LDA run on SnTeS4 (space group P2/m), +1.5% shear strain between [100] and [010] (remark: doubtful) finished: hole mass (harmonic mean over directions) = 0.628 m_e